compound, functional, remark, E_segr vs the same defect in bulk NiAl (<0 = bound) [eV]
diffusion of the interstitial C along the Σ7 (321)[-111] symmetric tilt grain boundary in CsCl-type NiAl, RPBE, not checked against measurements, -1.46